Computed values

Calculations on tetragonal SnHg3ZrTe [#129] with r2SCAN yield a calculated VBM–CBM gap of 0.00 eV. Calculations on orthorhombic SnCs2I3Br3 [#42] with HSE06 yield a calculated VBM–CBM gap of 1.17 eV. Experiment gives SnCs2I3Br3 (cubic, Fm-3m) a band gap of 1.43 eV.